First-principles data

Task: estimate the HSE06 ΔSCF on r²SCAN geometries result for the metal atom (of those within 4 Å) whose 1s level changes most at an O vacancy (charge +2) in amorphous phase of InGaZnO4 (3 K/ps quench) (remark: not checked against measurements; a learned potential made the glass; some sites aren't minima in HSE06; most sites include a lasting rearrangement of the glass).
Answer: 1-standard-deviation spread of the Ga 2p XPS chemical shift over the 11 sites at which that atom is gallium 0.61 eV

Task: estimate the LAK ΔSCF on r²SCAN geometries result for the nearest metal to an H on metal at an O vacancy holding two H (charge +2) in amorphous In-Ga-Zn oxide (In:Ga:Zn = 1:2:1) (remark: not checked against measurements; a learned potential made the glass; some sites include a lasting rearrangement of the glass).
Answer: 1-standard-deviation spread of the Ga 2p XPS chemical shift over the 4 sites at which that atom is gallium 0.17 eV